[optB88-vdW//rev-vdW-DF2] the reaction AlHI* → AlI* + H* on Cu(111) (remark: the same calculation in rev-vdW-DF2 missed its lab check; an adsorbate has partly split): activation barrier relative to the adsorbed reactant = 0.27 eV
[DFT-r2SCAN] wurtzite GaN [P63mc], As on N's site next to a vacancy of N, charge -1: Bader charge on a single Ga atom at 1.4 Å from the defect centre = 0.88 e, mean QTAIM charge q(Ga) of 2 atoms 2.3 Å from the centre of the defect = 1.08 e, Bader charge on a single Ga atom at 2.5 Å from the defect centre = 1.40 e, mean QTAIM charge q(N) of 4 atoms 2.9 Å from the centre of the defect = -1.61 e, Bader charge on a single Ga atom at 3.2 Å from the defect centre = 1.11 e, mean QTAIM charge q(N) of 2 atoms 3.4 Å from the centre of the defect = -1.59 e
[HSE06 ΔSCF on r2SCAN geometries] Ga-Zn-O in the amorphous phase (Ga:Zn at. ratio 5:1), Ga atom (neighbours O at 1.81, 1.82 and 1.84 Å; H at 1.56 Å; nearest metal Ga at 2.81 Å; 1.56 Å from the defect) at an O vacancy holding two H (charge +2; as one H on metal and a hydroxyl; the missing O was bonded to 3 Ga; nearest metals Ga at 1.8 Å, Ga at 1.9 Å, Ga at 2.2 Å, Ga at 3.4 Å and Ga at 3.7 Å) (remark: not checked against measurements; a learned potential made the glass; without the cell's charged background, about 0.2 eV higher per unit of positive charge): Ga 2p XPS binding energy shift vs. the mean over Ga atoms in the defect-free film = 0.48 eV
[r2SCAN+rVV10] hexagonal AlN (layered, sheets fixed flat) with an average Y cation-site occupancy of 16.7% and the dopants in successively filled adjacent layers perpendicular to c, variable-cell relaxation to zero stress, Al₄₀Y₈N₄₈ supercell: volume per cation = 22.06 Å³, c/a axial ratio = 1.242
[r2SCAN + dilute-defect thermodynamics] YSi (yttrium monosilicide) [#63], Y-on-Si antisite defect (YSi) (remark: not checked against measurements): low-temperature effective formation energy at exact stoichiometry = 4.79 eV
[r2SCAN+rVV10] one V atom on a substrate-free 1T-ZrS₂ single layer with an isolated S vacancy in the upper atomic plane of S, at its adsorption site for approach from above (remark: this method missed its lab check): vertical displacement from the sheet midplane, upward positive = 2.22 angstrom
[PBE0-D3(BJ)] gaseous GeCl3(SMe): molecular dipole = 2.48 D, E_HOMO = -7.78 eV, calculated E_gap (HOMO-LUMO) = 5.72 eV, ZPVE = 114.8 kJ/mol, standard-state entropy at 298 K = 412 J/(mol K), strongest IR band position (harmonic) = 449 cm-1
[HSE06 on r2SCAN+rVV10 geometries] freestanding (001)-oriented HfO₂ thin film 6 cation layers thick, cut from the ferroelectric orthorhombic Pca2_1 phase, c as the polar axis, biaxial strain of +3%, no adsorbates, positive and negative faces defined by the unrelaxed slab's polarization (remark: not checked against measurements; the film left that phase as it relaxed, and what it became depends on the search): surface excess energy per unit area, averaged over both sides and referenced to the equally strained crystal = 1.307 J m-2, total energy referenced to the zero-strain bulk monoclinic phase (space group P21/c) = 527.6 meV per cation, E_vac(P+ face) − E_vac(P− face) = 0.00 eV
[DFT-PBEsol] vacancy-compensated Mg-doped Pca2₁ HfO₂, Mg on 3.12% of cation sites and vacancies on 1.56% of O sites, (111)-oriented film at +1% biaxial strain, single Hf₃₁MgO₆₃ special quasirandom structure (remark: not checked against measurements): cell length a = 5.247 angstrom, lattice parameter b = 5.041 angstrom, c-axis lattice parameter = 5.066 angstrom
[DFT-r2SCAN] single La impurity atom in fluorosilicate glass (FSG) (SiOF) with 7% F, q = +1 e, averaged over the simulation cells (remark: the glass is a bond-switching model): La Bader charge, initial configuration of migration = 2.25 e, total magnetic moment in the initial state of migration = 0 μB, NN distance of La (initial state, IS, of the migration path) = 2.06 angstrom, host strain energy at the start of the migration path = 9.40 eV
[DFT-r2SCAN] amorphous In-Ga oxide (In:Ga = 1:2), O atom (bonded to 1 In and 2 Ga; 2.54 Å from the defect) at an O vacancy holding two H (charge +2; as one H on metal and a hydroxyl; the missing O was bonded to 1 In and 2 Ga; nearest metals Ga at 1.8 Å, In at 2.1 Å, Ga at 2.2 Å, In at 3.3 Å and Ga at 3.6 Å) (remark: such values missed their lab check; a learned potential made the glass; the structure isn't a minimum in HSE06): ¹⁷O QCC (C_Q) = 5.91 MHz, η (EFG) = 0.39
[HSE06 ΔSCF on r2SCAN+rVV10 geometries] bare β-Si3N4(0001), C atom (in CH3; bonded to 3 H, and to Si of the surface) of reacted CH4 (split into CH3 (on Si) and H (on N)), coverage 0.67 per nm² (remark: not checked against measurements; the surface is metastable, as it has a lower form; other products may be lower): XPS chemical shift of C 1s vs. C bonded to 4 H in CH₄(g) = -1.76 eV
[r2SCAN ΔSCF on r2SCAN+rVV10 geometries] surface-hydroxylated (0001) α-Al₂O₃ (areal density of bridging OH = 15.3 nm⁻²), surface O atom (bonded to H and 2 Al, and to Mg of the adsorbate; 0.1 Å above the adsorbate-free surface's top heavy atom; one of 2 alike) beside the adsorbed product of the step O-H* + MgCp2 → O-Mg(C5H5)* + CpH, surface concentration Γ = 0.73 nm⁻² (remark: its lab check passed, but had no case like this; the product may have lower forms): O 1s XPS binding energy referred to the vacuum level of the surface before adsorption and calibrated to a single measured peak = 536.36 eV, ΔBE(O 1s) vs. the substrate peak = 2.12 eV, initial-state contribution to the substrate-referenced oxygen 1s binding-energy shift = 1.37 eV, final-state relaxation term in BE(O 1s) − BE(substrate O 1s) = 0.75 eV
[r2SCAN+rVV10] NH₃ on hydroxyl-covered β-Ga₂O₃(010), terminal OH density 5.8 nm⁻², bridging OH density 5.8 nm⁻², undissociated, 0.73 molecules/nm² (remark: not checked against measurements): E_ads (negative for stable adsorption) = -1.20 eV
[LC-ωPBE-D3(BJ)/SMD//B3LYP-D4] Si-N bond scission by aqueous HF in Si(NH₂)₃-N(SiH₃)₂ (a model cluster for Si3N4), 3 extra explicit H2O, [etchant] = 1 M, associative alternative to the lowest pathway found (remark: this method missed its lab check; ωB97M-V's Si-N barriers are far below those from measured etch rates): Gibbs free energy of activation ΔG‡ at 25 °C for the greatest climb from the reactants or any previously reached minimum = 90.6 kJ/mol
[DFT-r2SCAN] amorphous 4:1:1 indium-gallium-zinc oxide, Ga atom (bonded to 6 O; 2.44 Å from the defect) at interstitial H (charge +1; as a hydroxyl; nearest metals Ga at 2.4 Å, In at 2.6 Å, In at 2.6 Å, In at 2.9 Å and Ga at 3.2 Å) (remark: not checked against measurements; a learned potential made the glass; without the cell's charged background, about 0.2 eV higher per unit of positive charge; with the core hole its sign may differ): Ga 1s XPS binding energy shift (initial-state approximation) referenced to the mean of all Ga sites in the defect-free film = 0.10 eV, ΔE_B(Ga 1s, initial state) with respect to the same site in the defect-free cell = 0.24 eV